Calculated properties

| Crystal | Symmetry | Theory | Elastic stiffness constant C44 [GPa] | Poisson's ratio νH in the Hill approximation | vL (polycrystal) [km/s] | vt (polycrystal) [km/s] | Debye temperature (elastic) [K] |
|---|---|---|---|---|---|---|---|
| HgZnSSe | R3m | Stillinger-Weber (force field) | 22.99 | 0.332 | 3.948 | 1.980 | 229.7 |